α-tantalum, neutral lattice vacancy (V_Ta), calculated in a cell of 32 atoms / DFT (r2SCAN) / average outward displacement of the defect's nearest neighbors: -0.160 Å / largest displacement of a host atom: 0.160 Å
trigonal Mo4SeTe7 in P3m1, no. 156, neutral Mo antisite on the Te site (Mo_Te) (site 5 of 7), calculated in a cell of 36 atoms / rev-vdW-DF2 / average outward displacement of the defect's nearest neighbors: -0.183 Å / largest displacement of a host atom: 0.183 Å